* SnSi in P21: SCAN0 median energy of the optical transitions 3.444 eV